{"compound": "ZnO", "system": "N-Ag pair (N_O–Ag_Zn), charge +3, spin 1/2, about Cs symmetry, nucleus: Zn with 3 O at 1.89 to 1.90 Å, 2.55 Å from the atom with the most spin", "method": "DD-PBE0 on HSE06 geometries", "remark": "the isotropic part lacks core polarization", "⁶⁷Zn isotropic hyperfine interaction A_iso [MHz]": -2.17, "Zn-67 anisotropic HFCC A_dip (A∥ = A_iso + 2A_dip) [MHz]": 0.54}
{"compound": "alpha-Al2O3", "space_group": "R-3c", "system": "Zn-Y pair (Zn_Al–Y_Al), charge +2, spin 3/2, about C1 symmetry, nucleus: Zn with 4 O at 1.88 to 2.05 Å, part of the defect, 2.49 Å from the atom with the most spin", "method": "PBEsol on HSE06 geometries", "remark": "the ground state is unsure; the isotropic part lacks core polarization", "⁶⁷Zn isotropic hyperfine interaction A_iso [MHz]": -6.53, "Zn-67 anisotropic HFCC A_dip (A∥ = A_iso + 2A_dip) [MHz]": -1.43}